First-principles data

r2SCAN+rVV10 gives Mg2Cd3TeS4 (I-4m2) a specific heat capacity at constant volume c_V (T = 298 K) of 0.357 J/(g K).

r2SCAN+rVV10 predicts that cubic Na3Sb (Fm-3m) has a specific heat capacity at constant volume c_V (T = 298 K) of 0.505 J/(g K).

r²SCAN gives ZnAl2SiO6 (C2/c) a specific heat capacity at constant volume c_V (T = 298 K) of 0.673 J/(g K).

r2SCAN+U predicts that γ-LiFeO2 has a specific heat capacity at constant volume c_V (T = 298 K) of 0.808 J/(g K).

r2SCAN+U predicts that InAlCr2O6 (R3) has a specific heat capacity at constant volume c_V (T = 298 K) of 0.520 J/(g K).

r2SCAN+rVV10 gives CeSe2S (P21/m) a specific heat capacity at constant volume c_V (T = 298 K) of 0.286 J/(g K).

r2SCAN+rVV10 predicts that Tl4HgI6 (P4/mnc) has a specific heat capacity at constant volume c_V (T = 298 K) of 0.153 J/(g K).

r2SCAN+rVV10 gives K3VS4 (Pnma) a specific heat capacity at constant volume c_V (T = 298 K) of 0.614 J/(g K).

r²SCAN predicts that CuB2S4O16 (P-1) has a specific heat capacity at constant volume c_V (T = 298 K) of 0.703 J/(g K).

r²SCAN predicts that Y4Zr3O12 (P1) has a specific heat capacity at constant volume c_V (T = 298 K) of 0.452 J/(g K).

r²SCAN gives chalcopyrite ZnSiAs2 (I-42d) a specific heat capacity at constant volume c_V (T = 298 K) of 0.368 J/(g K).

r2SCAN+U predicts that bartelkeite (PbFeGe3O7(OH)2·H2O) has a specific heat capacity at constant volume c_V (T = 298 K) of 0.475 J/(g K).